First-principles data

We ran RPBE//r2SCAN+rVV10 on the etch step (*Si)GeCl3 + *Si-Cl → *Si-*Si + GeCl4(g), where the two that stay were already bonded before the step (GeCl4 leaving, with a neighbour's Cl; once the site has reacted with 2 HCl) on Cl-terminated Si0.5Ge0.5(100)-(2×1) with one Cl per dimer atom (at the germanium atom originally bound to chlorine at 2.15, 2.16 and 2.16 Å and to silicon at 2.45 Å, with the 2.45 Å bond being cleaved, 1.22 nm² slab model) (remark: r2SCAN+rVV10 missed its lab check on desorption; includes the strain of a crowded layer; may include the relief of strain in an etched pit; one random arrangement of the alloy) and found that its ΔE_r (final state: separated products) is -0.46 eV and its desorption energy of the gas-phase product is -0.55 eV.
When CH3N(C)CH2CH(CH3)O(ads) → CH3N(C)CH2C(CH3)O(ads) + H(ads) on the Ni(111) surface is calculated with optB88-vdW//rev-vdW-DF2 (remark: not checked against measurements), the ΔE of reaction with adsorbates at infinite separation is 0.41 eV.
When the reaction Al(MeCp)Cl* → AlCl* + (MeCp)* on Al-terminated D023-ZrAl3(110) is calculated with rev-vdW-DF2 (remark: this method puts whole depositions too far uphill), the ΔE of reaction with adsorbates at infinite separation is 0.28 eV.
When the reaction CH3OH* → CH3O* + H* on Ir(111) precovered with 1.9 (EtCp) per nm² (1.61 nm² cell) is calculated with rev-vdW-DF2 (remark: not checked against measurements), the ΔE of reaction with adsorbates at infinite separation is 0.17 eV.
When the etch step (*N)2(*NH)Si(OH) + H2O(g) + H2O(g) → (*N)(*NH)Si(OH)2 + *NH + H2O(g) (H2O breaking the Si-N back bond (to *N), with a second H2O as the proton's relay) on amorphous Si3N4 slab bearing 4.3 NH2 and 4.3 NH per square nanometer of surface (at the silicon atom that originally has one 1.64 Å Si-O bond and 1.71, 1.79 and 1.86 Å Si-N bonds, losing the 1.86 Å bond, 1.16 nm² per cell) is calculated with RPBE//r2SCAN+rVV10 (remark: not checked against measurements; its edge-sharing tetrahedra may be unusually reactive; one patch of a glass that a learned potential made; one site of one small amorphous model; the surface is metastable, as it has a lower form), the E(separated products) − E(separated reactants) is -1.25 eV.
We ran optB88-vdW//rev-vdW-DF2 on the reaction cyclo[CH(SiI)CHCHCHCH]* → (Cp)* + SiI* on Si-terminated ZrSi2(021) (axes c < a < b) (remark: not checked against measurements) and found that its ΔE of reaction with adsorbates at infinite separation is -0.53 eV.
When the reaction Hf(N(CH3)2)3(Cp)* → Hf(CH3NCH2)(N(CH3)2)2(Cp)* + H* on Si-terminated HfSi(210) (axes b < c < a) is calculated with RPBE//rev-vdW-DF2 (remark: this method puts whole depositions too far uphill), the ΔE of reaction with adsorbates at infinite separation is 0.26 eV.
We ran ωB97M-V//r2SCAN+rVV10 on the etch step (*O)3SiF + HF(g) + NH3(g) → (*O)2SiF2 + *OH + NH3(g) (HF breaking the Si-O back bond, with NH3 as the proton's relay) on hydroxylated α-cristobalite SiO2(101) with 4.9 single silanols per nm² (surface area of 1.63 nm² per cell) (remark: not checked against measurements) and found that its E_rxn, isolated reactants to isolated products is 0.13 eV, its best-site net reaction energy including product desorption, relative to the separated reactants is -0.42 eV and its E(adsorbed products) − E(separated reactants) is -0.48 eV.